Computed values

formula; functional; remark; result
a single Zn adatom at a close-packed step of Ni(100); transition-state theory on r²SCAN+rVV10 with RPBE's prefactor; "this method missed its lab check on barriers; the prefactor is assumed, and may be tenfold off"; "interlayer mass-transport rate per path, exchange mechanism, downward, at 25 °C 0.00014 s⁻¹; interlayer mass-transport rate per path, exchange mechanism, downward, at 100 °C 0.28 s⁻¹; interlayer mass-transport rate per path, exchange mechanism, downward, at 250 °C 1600 s⁻¹; interlayer mass-transport rate per path, exchange mechanism, downward, at 400 °C 190000 s⁻¹"
Nb/V(110), single adatom at a close-packed step; transition-state theory on RPBE with PBEsol's prefactor; "the same calculation in r2SCAN+rVV10 missed its lab check on barriers; the prefactor is assumed, and may be tenfold off"; "interlayer mass-transport rate per path, exchange mechanism, downward, at 25 °C 9.2e+09 s⁻¹; interlayer mass-transport rate per path, exchange mechanism, downward, at 100 °C 2.7e+10 s⁻¹; interlayer mass-transport rate per path, exchange mechanism, downward, at 250 °C 9.2e+10 s⁻¹"